Calculated properties

| Crystal | Case | Functional | Remark | ΔE_B(O 1s, initial state) with respect to the pristine-film O average [eV] | Initial-state O 1s core-level binding energy shift relative to the same atom in the defect-free structure [eV] |
|---|---|---|---|---|---|
| InGaZnO4 in the amorphous phase | O atom (bonded to 2 Ga and 1 Zn; 2.77 Å from the defect) at interstitial H (charge -1; as H on metal; nearest metals Ga at 1.6 Å, Ga at 2.1 Å, Zn at 3.3 Å, In at 3.3 Å and Ga at 3.3 Å) | r2SCAN | not checked against measurements; a learned potential made the glass; usually not the lowest form at this charge; without the cell's charged background, about 0.2 eV higher per unit of positive charge; with the core hole its sign may differ | -0.25 | -0.28 |